DFT results

Q: What does r2SCAN meta-GGA give for Cd<sub>3</sub>Zn<sub>2</sub>STe<sub>4</sub> (Cm, monoclinic) (biaxial ε<sub>∥</sub> = -1.2%, (010) plane)?
A: The lowest zone-center optical phonon frequency (negative if imaginary) is 31.98 cm^-1.

Task: estimate the MACE-MPA-0 (machine-learned potential) result for Y2NiZn (P4/mmm).
Answer: lowest zone-center optical phonon frequency (negative if imaginary) 77.13 cm^-1

Task: estimate the PET-MAD-S 1.6 (machine-learned potential) result for Rb<sub>5</sub>CuSbAs (R3m, rhombohedral).
Answer: lowest zone-center optical phonon frequency (negative if imaginary) 38.98 cm^-1

Q: What does GGA-PBEsol give for SrInN (P4/nmm, tetragonal)?
A: The lowest zone-center optical phonon frequency (negative if imaginary) is 87.02 cm^-1.

Task: estimate the r2SCAN meta-GGA result for Tl<sub>2</sub>VF<sub>6</sub> (Fm-3m, cubic) (uniaxial [111] strain of +1.6%, laterally clamped) (remark: doubtful: the cells may be in different spin or electronic states, so their differences needn't come from the stated change).
Answer: lowest zone-center optical phonon frequency (negative if imaginary) -966.4 cm^-1

Q: What does MACE-MPA-0 (machine-learned potential) give for Mo<sub>6</sub>RuNi (Pm-3, cubic)?
A: The lowest zone-center optical phonon frequency (negative if imaginary) is 68.55 cm^-1.

Q: What does r2SCAN meta-GGA give for Li2HgSnSeTe3 (Cm) (+2.4% uniaxial strain along [010], other dimensions held)?
A: The lowest zone-center optical phonon frequency (negative if imaginary) is 33.40 cm^-1.

Q: What does PET-OMat-S+D3(BJ) (machine-learned potential) give for YScN<sub>2</sub> (Pmmn, orthorhombic) (+1.5% equibiaxial strain in (001), other strain components zero)?
A: The lowest zone-center optical phonon frequency (negative if imaginary) is 57.16 cm^-1.

Q: What does r2SCAN meta-GGA give for Al2AsSb (P-4m2) (-2.4% biaxial strain in the (001) plane)?
A: The lowest zone-center optical phonon frequency (negative if imaginary) is 82.71 cm^-1, the lattice thermal conductivity at 300 K, averaged over x, y and z is 53.98 W/m-K, the κ<sub>lat</sub> ⊥ c at 300 K is 55.24 W/m-K, the phonon thermal conductivity along the c-axis at 300 K is 51.47 W/m-K and the isotopically pure lattice thermal conductivity κ<sub>pure</sub> at 300 K, averaged over x, y and z is 55.25 W/m-K.

Q: What does Stillinger-Weber (force field) give for CdHg3Te4 (I-42m) (+6.75% shear strain between [001] and [110])?
A: The lowest zone-center optical phonon frequency (negative if imaginary) is 55.76 cm^-1.

Q: What does MACE-MPA-0 (machine-learned potential) give for Ba<sub>5</sub>Sb<sub>2</sub>OTe (P4/mmm, tetragonal)?
A: The lowest zone-center optical phonon frequency (negative if imaginary) is 30.48 cm^-1.

Task: estimate the PET-MAD-S 1.6 (machine-learned potential) result for ordered HgSe<sub>0.75</sub>Te<sub>0.25</sub> (R3m, rhombohedral).
Answer: lowest zone-center optical phonon frequency (negative if imaginary) 18.03 cm^-1

Q: What does PET-MAD-S 1.6+D3(BJ) (machine-learned potential) give for Sc<sub>2</sub>H<sub>2</sub>FBr<sub>3</sub> (P3m1, trigonal)?
A: The lowest zone-center optical phonon frequency (negative if imaginary) is 27.27 cm^-1.

Q: What does HSE06 hybrid DFT give for MoRh<sub>2</sub>Cu (I4/mmm, tetragonal)?
A: The lowest zone-center optical phonon frequency (negative if imaginary) is 154.0 cm^-1.

Task: estimate the r2SCAN meta-GGA result for B<sub>2</sub>NP (P3m1, trigonal) (external pressure of 4 GPa).
Answer: lowest zone-center optical phonon frequency (negative if imaginary) 285.2 cm^-1

Q: What does r2SCAN meta-GGA give for ScGaN2 (Cm) (+2% uniaxial strain along [010], other dimensions held)?
A: The lowest zone-center optical phonon frequency (negative if imaginary) is 134.1 cm^-1.